First-principles data

Q: What does PET-MAD-S 1.6+D3(BJ) (machine-learned potential) give for monoclinic Zn$_2$HgIn$_3$P$_3$S$_3$ (Cm)?
A: The Voigt–Reuss–Hill shear modulus is 28.06 GPa, the Hill Young's modulus E$_H$ is 73.73 GPa, the highest Γ-point phonon frequency of the simulation cell is 375.4 cm-1, the energy of mixing ΔE$_{mix}$ (reference states: HgInPS and ZnInPS, both in space group R3m) is -5.497 meV per atom, the isotropic Poisson ratio (VRH) is 0.314 and the polycrystalline P-wave velocity is 4.502 km s⁻¹.

Q: What does r2SCAN give for MgRbCsI4 (I4mm)?
A: The Voigt–Reuss–Hill shear modulus is 5.42 GPa, the Hill Young's modulus E$_H$ is 14.31 GPa, the energy of mixing ΔE$_{mix}$ (reference states: Cs$_2$MgI$_4$ and Rb$_2$MgI$_4$, both in space group I4/mmm) is 1.428 meV per atom and the polycrystalline P-wave velocity is 2.287 km s⁻¹.

Q: What does MACE-MPA-0 (machine-learned potential) give for cubic HfTiRu$_6$C (F$\bar{4}$3m)?
A: The Voigt–Reuss–Hill shear modulus is 83.22 GPa, the Hill Young's modulus E$_H$ is 224.6 GPa, the highest Γ-point phonon frequency of the simulation cell is 564.5 cm-1, the energy of mixing ΔE$_{mix}$ (reference states: Hf$_2$Ru$_6$C and Ti$_2$Ru$_6$C, both in space group Fm$\bar{3}$m) is 11.63 meV per atom, the isotropic Poisson ratio (VRH) is 0.349 and the polycrystalline P-wave velocity is 5.675 km s⁻¹.

Q: What does r2SCAN give for BaSrGe4Sb4 (P2/m)?
A: The Voigt–Reuss–Hill shear modulus is 22.04 GPa, the Hill Young's modulus E$_H$ is 55.60 GPa, the energy of mixing ΔE$_{mix}$ (reference states: SrGe$_2$Sb$_2$ and BaGe$_2$Sb$_2$, both in space group R$\bar{3}$m) is 0.670 meV per atom, the isotropic Poisson ratio (VRH) is 0.261, the polycrystalline P-wave velocity is 3.482 km s⁻¹ and the speed of sound (shear waves, polycrystal) is 1.979 km s⁻¹.

Task: estimate the SevenNet-l3i5 (machine-learned potential) result for tetragonal zirconium germanate (ZrGeO$_4$) (P4/nbm).
Answer: Voigt–Reuss–Hill shear modulus 71.43 GPa, Hill Young's modulus E$_H$ 193.9 GPa, highest Γ-point phonon frequency of the simulation cell 747.9 cm-1, isotropic Poisson ratio (VRH) 0.357, polycrystalline P-wave velocity 7.399 km s⁻¹ and speed of sound (shear waves, polycrystal) 3.486 km s⁻¹

Task: estimate the SevenNet-l3i5 (machine-learned potential) result for tetragonal Ca$_4$Cu (P$\bar{4}$2$_1$c).
Answer: Voigt–Reuss–Hill shear modulus 8.48 GPa, Hill Young's modulus E$_H$ 22.39 GPa, C$_{11}$ 37.05 GPa, C$_{12}$ 12.96 GPa, C$_{13}$ 12.35 GPa and C$_{33}$ 38.19 GPa

Q: What does r2SCAN give for monoclinic Cs$_3$TlGa$_2$O$_6$ (C2/m)?
A: The Voigt–Reuss–Hill shear modulus is 32.09 GPa, the Hill Young's modulus E$_H$ is 87.00 GPa, the energy of mixing ΔE$_{mix}$ (reference states: CsTlO$_2$ and CsGaO$_2$, both in space group R$\bar{3}$m) is 12.67 meV per atom, the isotropic Poisson ratio (VRH) is 0.356, the polycrystalline P-wave velocity is 4.431 km s⁻¹ and the speed of sound (shear waves, polycrystal) is 2.098 km s⁻¹.

Q: What does PET-OMat-S (machine-learned potential) give for trigonal Hf$_2$Mo$_2$C$_3$Si (P3m1)?
A: The Voigt–Reuss–Hill shear modulus is 127.6 GPa, the Hill Young's modulus E$_H$ is 321.4 GPa, the C$_{11}$ is 366.0 GPa, the C$_{12}$ is 137.0 GPa, the C$_{13}$ is 159.5 GPa and the C$_{33}$ is 357.3 GPa.

Q: What does MACE-MPA-0 (machine-learned potential) give for tetragonal V$_8$Ru (I4/mmm)?
A: The Voigt–Reuss–Hill shear modulus is 64.35 GPa, the Hill Young's modulus E$_H$ is 175.4 GPa, the C$_{11}$ is 336.5 GPa, the C$_{12}$ is 155.4 GPa, the C$_{13}$ is 151.5 GPa and the C$_{33}$ is 335.1 GPa.

Q: What does PET-OMat-S (machine-learned potential) give for orthorhombic SrNi$_2$Ga$_2$ (Fddd)?
A: The Voigt–Reuss–Hill shear modulus is 10.80 GPa, the Hill Young's modulus E$_H$ is 30.70 GPa, the isotropic Poisson ratio (VRH) is 0.421, the polycrystalline P-wave velocity is 3.631 km s⁻¹, the speed of sound (shear waves, polycrystal) is 1.338 km s⁻¹ and the Θ$_D$ (elastic) is 169.6 K.

Q: What does PBEsol give for tetragonal Mg$_2$AgInSe$_4$ (I$\bar{4}$2m)?
A: The Voigt–Reuss–Hill shear modulus is 14.20 GPa, the Hill Young's modulus E$_H$ is 38.92 GPa, the C$_{11}$ is 62.26 GPa and the C$_{12}$ is 46.03 GPa.

Task: estimate the PET-OMat-S (machine-learned potential) result for tetragonal Pd$_3$PtZnCd (I4/mmm).
Answer: Voigt–Reuss–Hill shear modulus 44.31 GPa, Hill Young's modulus E$_H$ 120.7 GPa, highest Γ-point phonon frequency of the simulation cell 194.3 cm-1, isotropic Poisson ratio (VRH) 0.361, polycrystalline P-wave velocity 4.104 km s⁻¹ and speed of sound (shear waves, polycrystal) 1.912 km s⁻¹